When YGaSe2 (R3m, #160) is calculated with AM05, the average volume per atom is 25.5 Å³/atom.
We ran TM on the neutral ruthenium vacancy (V_Ru) in HfCrRuAl (F-43m, #216) (supercell size: 32 atoms, reference: pure elements) and found that its formation energy is 3.48 eV.
When La3Rh2CuIn3 (P31m, #157) is calculated with PBEsol, the electronic DOS in a window of about ±0.4 eV centered on the Fermi energy is 0.658 states/eV per atom.
When selenium on the sulfur site (Se_S) in 1T-HfS2 (P-3m1, #164) (substituted fraction x = 1/18) is calculated with vdW-DF2, the theoretical widest DOS gap near the Fermi level EF is 1.250 eV and the theoretical energy gap between occupied and unoccupied states is 1.250 eV. When undoped HfS2 (P-3m1) is measured, the band gap is 1.9 eV.
When a (11-20) film of ScTlGeCl6 (about 10 Å thick (on the ordered crystal's own axes), with I for the outermost Cl) is calculated with N12-SX, the CBM depth below vacuum is 3.02 eV.
When the La2AgSi(0 1 0) surface (P21/m, #11) (t_film = 8.8 Å) is calculated with r2SCAN, the vacuum work function is 2.82 eV.
When the neutral zirconium vacancy (V_Zr) in ZrSnS3Se (Cm, #8) (supercell size: 36 atoms, reference: pure elements) is calculated with MACE-MPA-0+D3(BJ) (machine-learned potential), the formation energy is 6.63 eV.
When the Fe2NiGa(1 1 0) surface (F-43m, #216) (t_film = 6.0 Å) is calculated with HSE06 (remark: doubtful), the spin polarization near EF is -10.55 %.
When the Pb4SnTe5(1 0 0) surface (I4/mmm, #139) (t_film = 9.1 Å) is calculated with r2SCAN, the average nearest-neighbor distance is 3.045 Å, the geometric slab thickness excluding atomic radii is 7.234 Å and the shortest interatomic distance is 2.997 Å.
When lithium on the copper site (Li_Cu) in delafossite YCuO2 (R-3m, #166) (substituted fraction x = 1/13) is calculated with vdW-DF3-opt1 (remark: doubtful: it includes the strain energy of another functional's geometry), the ΔE_sub is -2.09 eV.
We ran TM on the neutral aluminum vacancy (V_Al) (site 1 of 7) in Al7P5As2 (Cm, #8) (calculated in a cell of 42 atoms) and found that its net magnetic moment of the simulation cell (spin only) is 3 Bohr magnetons and its maximum local spin moment is 0.259 Bohr magnetons.
When Hf2TiC3 (P-3m1, #164) is calculated with LDA, the electronic DOS in a window of about ±0.4 eV centered on the Fermi energy is 0.167 states/eV per atom.